Computed values

r2SCAN gives Co3Ni4 (Immm) a shear modulus of 96 GPa and a Young's modulus of 252 GPa.
r2SCAN+U predicts that NaMnScO3 (R3m) has a shear modulus of 54 GPa and a Young's modulus of 140 GPa.
r2SCAN+U predicts that CaSmNiFeO6 (P2_1) has a shear modulus of 81 GPa and a Young's modulus of 209 GPa.
r2SCAN predicts that MnRu7Si8 (R3) has a shear modulus of 105 GPa and a Young's modulus of 270 GPa.